| formula | space group | system | method | result |
|---|---|---|---|---|
| Ag3 Ga3 In1(0001) | P6_3/mmc | film 7.1 angstroms in thickness | DFT-r2SCAN | nearest-neighbor distance averaged over all atoms 2.738 Å; slab thickness between the outermost nuclei 4.966 Å; shortest interatomic contact 2.683 Å |
| roterbärite (CuPdBiSe3) | - | (001) slab, film 13.3 angstroms in thickness | DFT-HSE06 | nearest-neighbor distance averaged over all atoms 2.453 Å; slab thickness between the outermost nuclei 11.42 Å; shortest interatomic contact 2.335 Å |
| Ag1 Zr4(001) | I4/mmm | film 10.6 angstroms in thickness | DFT-PBEsol | nearest-neighbor distance averaged over all atoms 3.016 Å; slab thickness between the outermost nuclei 8.135 Å; shortest interatomic contact 3.003 Å |
| Ca3Pd2Sn3 | C2/m | (010) surface, 6.9 Å film | DFT-PBEsol | nearest-neighbor distance averaged over all atoms 2.820 Å; slab thickness between the outermost nuclei 4.824 Å; shortest interatomic contact 2.615 Å |
| Hf5 N4(001) | I4/m | film 9.1 angstroms in thickness | DFT-r2SCAN | nearest-neighbor distance averaged over all atoms 2.191 Å; slab thickness between the outermost nuclei 6.993 Å; shortest interatomic contact 2.164 Å |
| ordered In0.2Ga0.2Al0.6P(010) | Imm2 | film 7.8 angstroms in thickness | DFT-HSE06 | nearest-neighbor distance averaged over all atoms 2.357 Å; slab thickness between the outermost nuclei 6.557 Å; shortest interatomic contact 2.326 Å |
| YClBr2 | C2/m | sheet, 1 layer | r2SCAN+D3(BJ) | nearest-neighbor distance averaged over all atoms 2.722 Å; thickness d from the bottommost to the topmost atom 3.216 Å; unit-cell parameter a 7.135 Å; length of lattice vector b 12.01 Å |
| Se3 Si1 Y4(100) | I4/mmm | film 5.7 angstroms in thickness | DFT-r2SCAN | nearest-neighbor distance averaged over all atoms 2.848 Å; slab thickness between the outermost nuclei 3.274 Å; shortest interatomic contact 2.785 Å |
| ordered In0.5Al0.5P0.5Sb0.5(11-20) | R3m | film 6.3 angstroms in thickness | DFT-r2SCAN | nearest-neighbor distance averaged over all atoms 2.538 Å; slab thickness between the outermost nuclei 5.319 Å; shortest interatomic contact 2.321 Å |
| K2 Na1 Nb1 Se4 | - | film with its surfaces parallel to the (100) planes, about 12 Å thick, orientation given in the ordered crystal's axes, with sulfur in place of the outermost selenium | DFT-PBEsol | nearest-neighbor distance averaged over all atoms 2.652 Å; thickness d from the bottommost to the topmost atom 10.33 Å; distance from a substituent to the closest unsubstituted atom of the slab 2.261 Å |
| Al1 B1 Cu2 Se4(100) | I-4 | film 8.1 angstroms in thickness | DFT-HSE06 | nearest-neighbor distance averaged over all atoms 2.152 Å; slab thickness between the outermost nuclei 8.682 Å; shortest interatomic contact 1.878 Å |
| Fe2Pd8Ag | C2/m | (100) surface, 19.8 Å film | DFT-PBEsol | nearest-neighbor distance averaged over all atoms 2.595 Å; slab thickness between the outermost nuclei 18.59 Å; shortest interatomic contact 2.436 Å |